CaPd2Al (Pmmn)
functional: PBEsol
formation energy: -0.75 eV per atom

MgCd2Sn2Se5 (magnesium cadmium tin selenide) (R3m, #160)
functional: r²SCAN+rVV10+SOC
formation energy: -0.71 eV per atom

intermetallic Mg3Y6Cu2Ni (Cmmm, #65)
functional: HSE06
formation energy: -0.21 eV per atom

Mg6RhIn2 (P-62m)
functional: MS1
formation energy: -0.26 eV per atom

intermetallic MgLa2Ga3 (P4/mmm, #123)
functional: PET-OMat-S (machine-learned potential)
formation energy: -0.44 eV per atom

Pb3SnSTe3 (Pmm2, #25)
functional: PBEsol
formation energy: -0.37 eV per atom

InGa4N5 (indium gallium nitride) (I-4m2, #119)
functional: PET-OMat-S (machine-learned potential)
formation energy: -0.38 eV per atom

LuAlCl6 (lutetium aluminum chloride) (C2, #5)
functional: LDA
remark: doubtful: it includes the strain energy of another functional's geometry
formation energy: -2.08 eV per atom

HgAg2SiSe3Te (Cm, #8)
functional: r²SCAN+SOC
remark: doubtful: it includes the strain energy of another functional's geometry
formation energy: -0.27 eV per atom

HfTi2CN2 (Imm2, #44)
functional: HSE06
formation energy: -1.56 eV per atom

KGaTe2 (potassium gallium telluride) (I4/mcm, #140)
functional: HSE06
formation energy: -0.82 eV per atom

Ti3NiPd2Ge3 (Amm2)
functional: r²SCAN-L
formation energy: -0.61 eV per atom

BaSrSn2Se4 (barium strontium tin selenide) (P2/m, #10)
functional: PET-OMat-S (machine-learned potential)
formation energy: -1.19 eV per atom

MgNiSi (magnesium nickel silicide) (P4/nmm, #129)
functional: PBEsol
formation energy: -0.43 eV per atom

Ni2Ge (nickel germanide) (Pmmn, #59)
functional: PBEsol
formation energy: -0.32 eV per atom
experiment: Ni2Ge (Pnma): formation enthalpy -26.3 kcal/mol (298 K)

Ta2TiMoP4 (tantalum titanium molybdenum phosphide) (Pmm2, #25)
functional: MACE-MPA-0 (machine-learned potential)
formation energy: -0.86 eV per atom

Sc3InN2As2 (P3m1, #156)
functional: r²SCAN-L
formation energy: -0.84 eV per atom

K2AcScSe4 (potassium actinium scandium selenide) (P2/m, #10)
functional: PBEsol
formation energy: -1.65 eV per atom

intermetallic Ag4LaY (F-43m, #216)
functional: rSCAN
remark: doubtful: it includes the strain energy of another functional's geometry
formation energy: -0.17 eV per atom

Sc2RuCo (P4/mmm)
functional: r²SCAN+rVV10
remark: doubtful: it includes the strain energy of another functional's geometry
formation energy: -0.43 eV per atom

Al5SbAs4 (Immm, #71)
functional: r2SCAN
formation energy: -0.20 eV per atom

CsRbLi2Te2 (cesium rubidium lithium telluride) (P4mm, #99)
functional: HSE06
formation energy: -1.19 eV per atom

intermetallic RuRh2Zn (I-4m2, #119)
functional: HSE06
formation energy: -0.08 eV per atom

MgScPdNi (F-43m)
functional: r2SCAN
formation energy: -0.56 eV per atom

LaPdAs (lanthanum palladium arsenide) (Cmcm, #63)
functional: PET-OMat-S (machine-learned potential)
formation energy: -1.25 eV per atom

ZrVBr6 (zirconium vanadium bromide) (P-31m, #162)
functional: optPBE-vdW
formation energy: -1.52 eV per atom

Sc4AlIn3O12 (P-1)
functional: PBEsol
formation energy: -2.70 eV per atom

intermetallic Nb3Ag2 (I4/mmm, #139)
functional: r²SCAN-L
formation energy: 0.13 eV per atom

PbSiO4 (I-4, #82)
functional: mBEEF
formation energy: -1.87 eV per atom

intermetallic NbIrNiZn (I-4m2, #119)
functional: SevenNet-l3i5 (machine-learned potential)
formation energy: -0.35 eV per atom

Al4InP2N3 (R3m, #160)
functional: PET-OMat-S (machine-learned potential)
formation energy: -0.61 eV per atom

RbCsPdC2 (P3m1)
functional: PET-OMAD-S (machine-learned potential)
formation energy: 0.07 eV per atom